Calculated properties

Q: What does DFT-LDA give for wurtzite AlN doped with 8.33% In on the cation sites ((0001) film, +3% biaxial strain, Al$_{44}$In$_4$N$_{48}$ SQS cell, homogeneous polarization switching via the h-BN-like structure) (remark: not checked against measurements)?
A: The transition-state energy for polarization switching, relative to the initial polar state is 232.7 meV per formula unit, the energy difference between the reversed and initial states at fixed dopant positions is 0.0 meV per formula unit and the spontaneous polarization P$_s$ (half the switched charge along c) is 119.3 μC/cm².

Q: What does DFT-LDA give for Ge-doped polar orthorhombic (Pca2_1) ZrO$_2$ with Ge on 3.12% of the cation sites and uncompensated vacancies on 3.12% of the O sites (zero stress, single Zr$_{31}$GeO$_{62}$ SQS, homogeneous polarization switching via Pbcm, O ions crossing the cation planes) (remark: not checked against measurements)?
A: The transition-state energy for polarization switching, relative to the initial polar state is 118.0 meV per formula unit, the energy difference between the reversed and initial states at fixed dopant positions is 19.4 meV per formula unit and the spontaneous polarization P$_s$ (half the switched charge along c) is 67.7 μC/cm².

Task: estimate the HSE06 on r²SCAN+rVV10 geometries result for Zn and Mo co-doped wurtzite AlN (6.25% and 2.08% of cation sites, respectively) (zero stress, single Al$_{44}$Zn$_3$MoN$_{48}$ SQS, homogeneous polarization switching via the nonpolar h-BN-like phase) (remark: not checked against measurements).
Answer: transition-state energy for polarization switching, relative to the initial polar state 206.4 meV per formula unit

Q: What does GGA-PBEsol give for wurtzite GaN doped with 50% Sc on the cation sites ((0001) film, +3% biaxial strain, Ga$_{24}$Sc$_{24}$N$_{48}$ SQS cell, homogeneous polarization switching via the h-BN-like structure) (remark: not checked against measurements)?
A: The transition-state energy for polarization switching, relative to the initial polar state is 49.0 meV per formula unit and the energy difference between the reversed and initial states at fixed dopant positions is 1.9 meV per formula unit.

Task: estimate the r2SCAN meta-GGA result for In- and Ta-codoped o-Hf$_{0.5}$Zr$_{0.5}$O$_2$ (Pca2₁), In at 3.12% and Ta at 3.12% of the cation sublattice (zero stress, single Hf$_{15}$Zr$_{15}$InTaO$_{64}$ SQS, homogeneous polarization switching via Pbcm, O ions crossing the cation planes) (remark: not checked against measurements).
Answer: transition-state energy for polarization switching, relative to the initial polar state 161.2 meV per formula unit, energy difference between the reversed and initial states at fixed dopant positions 0.3 meV per formula unit and spontaneous polarization P$_s$ (half the switched charge along c) 68.9 μC/cm²

Q: What does HSE06 on r²SCAN+rVV10 geometries give for wurtzite AlN doped with 25% Y on the cation sites (zero stress, single Al$_{36}$Y$_{12}$N$_{48}$ SQS, homogeneous polarization switching via the nonpolar h-BN-like phase) (remark: not checked against measurements)?
A: The transition-state energy for polarization switching, relative to the initial polar state is 226.5 meV per formula unit.

Q: What does r²SCAN+rVV10 give for polar orthorhombic ZrO$_2$ (space group 29) with cation-site Pb at 3.12% and compensating O vacancies on 1.56% of the O sublattice (zero stress, single Zr$_{31}$PbO$_{63}$ SQS, homogeneous polarization switching via Pbcm, O ions crossing the cation planes) (remark: not checked against measurements)?
A: The transition-state energy for polarization switching, relative to the initial polar state is 123.3 meV per formula unit, the energy difference between the reversed and initial states at fixed dopant positions is 0.0 meV per formula unit and the spontaneous polarization P$_s$ (half the switched charge along c) is 64.7 μC/cm².

Q: What does GGA-PBEsol give for Pca2₁ ZrO$_2$ with 6.25% Ce on the cation sites ((111) epitaxial film, biaxial strain of -2%, alloy modelled by one Zr$_{30}$Ce$_2$O$_{64}$ SQS, spatially uniform switching where the spacer layers turn polar and the polar layers turn into spacers) (remark: not checked against measurements)?
A: The transition-state energy for polarization switching, relative to the initial polar state is 20.2 meV per formula unit, the energy difference between the reversed and initial states at fixed dopant positions is 0.0 meV per formula unit and the spontaneous polarization P$_s$ (half the switched charge along c) is 54.0 μC/cm².

Task: estimate the r²SCAN+rVV10 result for polar orthorhombic ZrO$_2$ (Pca21) with clustered Ce dopants on 12.5% of the cation sites (homogeneous switching, Pca2_1 → Pbcm → Pca2_1 with O crossing the cation planes, stress-free Zr$_{28}$Ce$_4$O$_{64}$ cell) (remark: not checked against measurements).
Answer: transition-state energy for polarization switching, relative to the initial polar state 131.4 meV per formula unit, energy difference between the reversed and initial states at fixed dopant positions 0.0 meV per formula unit and spontaneous polarization P$_s$ (half the switched charge along c) 71.1 μC/cm²

Q: What does r²SCAN+rVV10 give for wurtzite Al$_{0.83}$Sc$_{0.17}$N doped with 16.7% In on the cation sites (stress-free, single Al$_{32}$Sc$_8$In$_8$N$_{48}$ special quasirandom structure, lowest-barrier path found without constraints for polarization reversal in 48 formula units) (remark: not checked against measurements)?
A: The transition-state energy for polarization switching, relative to the initial polar state is 83.7 meV per formula unit.

Q: What does r²SCAN+rVV10 give for polar orthorhombic ZrO$_2$ (space group 29) with cation-site Sb at 6.25% and compensating O vacancies on 1.56% of the O sublattice (stress-free, single Zr$_{30}$Sb$_2$O$_{63}$ special quasirandom structure, lowest-barrier path found without constraints for polarization reversal in 32 formula units) (remark: not checked against measurements)?
A: The transition-state energy for polarization switching, relative to the initial polar state is 34.8 meV per formula unit.

Q: What does r2SCAN meta-GGA give for polar orthorhombic ZrO$_2$ (space group 29) with cation-site Sr at 3.12% and compensating O vacancies on 1.56% of the O sublattice (biaxially strained (-2%) (001) film, single Zr$_{31}$SrO$_{63}$ SQS, coherent polarization reversal, O-crossing path through Pbcm (cation planes traversed)) (remark: not checked against measurements)?
A: The transition-state energy for polarization switching, relative to the initial polar state is 124.7 meV per formula unit, the energy difference between the reversed and initial states at fixed dopant positions is -0.1 meV per formula unit and the spontaneous polarization P$_s$ (half the switched charge along c) is 63.5 μC/cm².

Q: What does r²SCAN+rVV10 give for wurtzite AlN doped with 6.25% B on the cation sites (stress-free, single Al$_{45}$B$_3$N$_{48}$ special quasirandom structure, lowest-barrier path found without constraints for polarization reversal in 48 formula units) (remark: not checked against measurements)?
A: The transition-state energy for polarization switching, relative to the initial polar state is 85.6 meV per formula unit.

Q: What does r²SCAN+rVV10 give for polar orthorhombic (Pca21) ZrO2 ((001) film at -3% biaxial strain, lowest unconstrained path found for polarization reversal in 32 formula units) (remark: not checked against measurements; the path passes a structure below both polar states)?
A: The transition-state energy for polarization switching, relative to the initial polar state is 26.8 meV per formula unit.

Q: What does GGA-PBEsol give for Lu- and Ta-codoped o-Hf$_{0.5}$Zr$_{0.5}$O$_2$ (Pca2₁), Lu at 3.12% and Ta at 3.12% of the cation sublattice (zero stress, single Hf$_{15}$Zr$_{15}$LuTaO$_{64}$ SQS, homogeneous polarization switching via Pbcm, O ions crossing the cation planes) (remark: not checked against measurements)?
A: The transition-state energy for polarization switching, relative to the initial polar state is 151.5 meV per formula unit, the energy difference between the reversed and initial states at fixed dopant positions is 0.6 meV per formula unit and the spontaneous polarization P$_s$ (half the switched charge along c) is 67.1 μC/cm².

Task: estimate the HSE06 on r²SCAN+rVV10 geometries result for polar orthorhombic (Pca21) Hf0.5Zr0.5O2 with Mg on 3.12% of the cation sites and compensating vacancies on 1.56% of the O sites ((111) film at -2% biaxial strain, one quasi-random Zr16Hf15MgO63 cell, uniform polarization reversal with the polar and spacer layers swapping roles) (remark: not checked against measurements).
Answer: transition-state energy for polarization switching, relative to the initial polar state 40.3 meV per formula unit

Q: What does r²SCAN+rVV10 give for wurtzite GaN doped with 4.17% Gd on the cation sites (zero stress, single Ga$_{46}$Gd$_2$N$_{48}$ SQS, homogeneous polarization switching via the nonpolar h-BN-like phase) (remark: not checked against measurements)?
A: The transition-state energy for polarization switching, relative to the initial polar state is 458.9 meV per formula unit and the energy difference between the reversed and initial states at fixed dopant positions is 0.0 meV per formula unit.

Task: estimate the GGA-PBEsol result for polar orthorhombic HfO$_2$ (space group 29) with cation-site Ca at 3.12% and compensating O vacancies on 1.56% of the O sublattice ((111) epitaxial film, biaxial strain of -1%, alloy modelled by one Hf$_{31}$CaO$_{63}$ SQS, spatially uniform switching where the spacer layers turn polar and the polar layers turn into spacers) (remark: not checked against measurements).
Answer: transition-state energy for polarization switching, relative to the initial polar state 69.2 meV per formula unit, energy difference between the reversed and initial states at fixed dopant positions 23.0 meV per formula unit and spontaneous polarization P$_s$ (half the switched charge along c) 52.1 μC/cm²

Q: What does HSE06 on r²SCAN+rVV10 geometries give for polar orthorhombic ZrO$_2$ (space group 29) with cation-site Mg at 3.12% and compensating O vacancies on 1.56% of the O sublattice ((111)-oriented film at +1% biaxial strain, single Zr$_{31}$MgO$_{63}$ special quasirandom structure, lowest unconstrained polarization-switching path found for 32 formula units) (remark: not checked against measurements; its saddle is one of uniform reversal)?
A: The transition-state energy for polarization switching, relative to the initial polar state is 22.8 meV per formula unit.

Q: What does r²SCAN+rVV10 give for polar orthorhombic Hf$_{0.5}$Zr$_{0.5}$O$_2$ (space group 29) with cation-site Ca at 3.12% and compensating O vacancies on 1.56% of the O sublattice (stress-free, single Zr$_{16}$Hf$_{15}$CaO$_{63}$ special quasirandom structure, lowest-barrier path found without constraints for polarization reversal in 32 formula units) (remark: not checked against measurements)?
A: The transition-state energy for polarization switching, relative to the initial polar state is 42.9 meV per formula unit.

Q: What does GGA-PBEsol give for polar orthorhombic HfO$_2$ (space group 29) with cation-site Sr at 3.12% and compensating O vacancies on 1.56% of the O sublattice ((001)-oriented film at -3% biaxial strain, single Hf$_{31}$SrO$_{63}$ special quasirandom structure, lowest unconstrained polarization-switching path found for 32 formula units) (remark: not checked against measurements; the path passes a structure below both polar states)?
A: The transition-state energy for polarization switching, relative to the initial polar state is 28.0 meV per formula unit.

Q: What does r2SCAN meta-GGA give for Ca and Si co-doped wurtzite AlN (8.33% and 8.33% of cation sites, respectively) (zero stress, single Al$_{40}$Ca$_4$Si$_4$N$_{48}$ SQS, homogeneous polarization switching via the nonpolar h-BN-like phase) (remark: not checked against measurements)?
A: The transition-state energy for polarization switching, relative to the initial polar state is 258.5 meV per formula unit, the energy difference between the reversed and initial states at fixed dopant positions is 1.9 meV per formula unit and the spontaneous polarization P$_s$ (half the switched charge along c) is 132.6 μC/cm².

Q: What does r2SCAN meta-GGA give for wurtzite GaN with Ca on 8.33% of the cation sites and Zr on 8.33% of the cation sites (stress-free, one quasi-random Ga40Ca4Zr4N48 cell, uniform polarization reversal through the layered hexagonal structure) (remark: not checked against measurements)?
A: The transition-state energy for polarization switching, relative to the initial polar state is 348.3 meV per formula unit, the energy difference between the reversed and initial states at fixed dopant positions is 13.1 meV per formula unit and the spontaneous polarization P$_s$ (half the switched charge along c) is 122.6 μC/cm².

Task: estimate the GGA-PBEsol result for wurtzite Ga0.75Sc0.25N with La on 2.08% of the cation sites (stress-free, one quasi-random Ga35Sc12LaN48 cell, lowest unconstrained path found for polarization reversal in 48 formula units) (remark: not checked against measurements).
Answer: transition-state energy for polarization switching, relative to the initial polar state 89.2 meV per formula unit